{"formula": "TaAs", "sg": "I4₁md, tetragonal", "case": "(100) surface, 5.2 Å thick", "xc": "r2SCAN meta-GGA", "mean distance to the nearest neighbour [Å]": 2.565, "distance between the film's outermost nuclei [Å]": 3.760, "shortest distance between two atoms [Å]": 2.433}
{"formula": "Cs2KGaCl6", "sg": "F-43m", "xc": "GGA-PBEsol", "highest zone-centre vibration of the computed cell [cm⁻¹]": 307.1}
{"formula": "Ag₂GeO₃", "sg": "Pmmn, orthorhombic", "lab value": "Ag2GeO3 (phase not stated): band gap = 1.8 eV", "xc": "GGA-PBE", "calculated band gap [eV]": 0.00}
{"formula": "YCl₃", "sg": "C2/m, monoclinic", "case": "2D sheet, 1L", "xc": "DFT-LDA", "electron affinity [eV]": 3.83}
{"formula": "TiZrBa₂O₆", "sg": "Fm3̄m, cubic", "xc": "GGA-PBEsol", "remark": "doubtful", "hole mass (harmonic mean over directions) [m_e]": 1.189}
{"formula": "rocksalt ScP", "sg": "Fm3̄m, cubic", "case": "substitutional yttrium on the scandium site, on 1 of 16 sublattice sites", "xc": "r2SCAN meta-GGA", "substitution energy [eV]": -0.13}
{"formula": "SnSrP", "case": "thin film exposing the (001) face, thickness ≈ 9 Å, indices referred to the ordered cell, In substituted for the outermost Sn", "xc": "GGA-PBEsol", "mean distance to the nearest neighbour [Å]": 2.696, "height between the outermost atoms [Å]": 8.355, "distance from a replaced site to the nearest atom of the rest of the film [Å]": 2.512}
{"formula": "MoWSeTe₃", "sg": "P3m1, trigonal", "case": "substitutional sulfur on the selenium site, on 1 of 4 sublattice sites", "xc": "rev-vdW-DF2", "lattice constant a [Å]": 3.468, "lattice constant c [Å]": 13.78, "mean distance from the doped site to its 3 nearest neighbours [Å]": 2.443, "change in volume per atom [%]": -0.710}
{"formula": "Mg₅S₄Se", "sg": "R3m, rhombohedral", "case": "(112̄0) surface, 8.1 Å thick", "xc": "r2SCAN meta-GGA", "electron affinity [eV]": 2.89}
{"formula": "LiGeTaO₅", "sg": "C2/c, monoclinic", "xc": "GGA-PBEsol", "calculated band gap [eV]": 3.80}
{"formula": "InBPAs", "sg": "P3m1, trigonal", "case": "(112̄0) surface, 7.4 Å thick", "xc": "r2SCAN meta-GGA", "remark": "doubtful: it includes the strain energy of another functional's geometry", "surface energy [J/m2]": 0.26}
{"formula": "orthorhombic NiTiSi", "case": "(100) surface, 12.3 Å thick", "xc": "GGA-PBE", "density of states within about 0.2 eV of the Fermi level [states/eV per atom]": 0.600}
{"formula": "Ga₂In₂AsSb₃", "sg": "P1, triclinic", "case": "neutral gallium-site vacancy (next to 4 Sb), 32-atom cell, chemical potentials of the pure elements", "xc": "MACE-MPA-0 (machine-learned potential)", "defect formation energy [eV]": 1.23}
{"formula": "Ru4IrCu3Al6", "sg": "Amm2", "case": "Ga substituting for Al (site 3 of 6), 16.7% Ga", "xc": "r2SCAN meta-GGA", "density of states within about 0.4 eV of the Fermi level [states/eV per atom]": 0.455}
{"formula": "Sn₂MgGe₃O₆", "sg": "Pmm2, orthorhombic", "xc": "r2SCAN meta-GGA", "calculated band gap [eV]": 1.01}
{"formula": "GaAl₂LuO₆", "sg": "Cm, monoclinic", "xc": "MACE-MPA-0+D3(BJ) (machine-learned potential)", "transverse speed of sound in a polycrystal [km/s]": 3.465, "elastic Debye temperature [K]": 515.7}